r2SCAN meta-GGA run on HfSn2GeO8 (C2/m) finished: D_calc = 7.433 g/cm^3, mean nearest-neighbour distance = 1.967 Å, cell parameter a = 9.310 Å, lattice parameter b = 6.283 Å, cell parameter along the c axis = 4.709 Å, ∠(a, c) of the conventional cell = 90.15 degrees
PET-OMAD-S (machine-learned potential) run on hexagonal Mo2CSi (P6_3/mmc) (remark: without LO-TO splitting) finished: maximum zone-center phonon frequency (no LO-TO splitting) = 610 cm-1
WC run on MoIrAl (Imma) finished: average DOS within approximately ±0.2 eV of the Fermi level = 0.704 states/eV per atom
r2SCAN meta-GGA run on tetragonal MgHgSe2 (I-42d), -1% uniaxial strain along [001] finished: V/N = 27.8 Å3/atom